| Formula | Symmetry | Case | Theory | Remark | ⁶⁷Zn isotropic hyperfine interaction A_iso [MHz] | ⁶⁷Zn anisotropic hyperfine constant b (A∥ = a + 2b) [MHz] |
|---|---|---|---|---|---|---|
| wurtzite OZn | P6₃mc | substitutional nitrogen impurity at the oxygen site neighboring a substitutional silver impurity at the zinc site, charge +2, spin 1, about Cs symmetry, nucleus: Zn with 3 O at 1.91 to 1.93 Å and 1 N at 2.05 Å, 2.05 Å from the atom with the most spin | PBEsol on HSE06 geometries | rough, as it's sensitive to the k-mesh; the isotropic part lacks core polarization | 3.15 | 3.21 |